DFT results

Task: estimate the r2SCAN result for the (101) Hf<sub>8</sub>Ni<sub>4</sub>N surface in Imma, #74 (no spin).
Answer: surface energy 2.23 J/m²

Task: estimate the r2SCAN result for the (221) surface of CrAl3 in Pm-3m.
Answer: surface energy 1.35 J/m²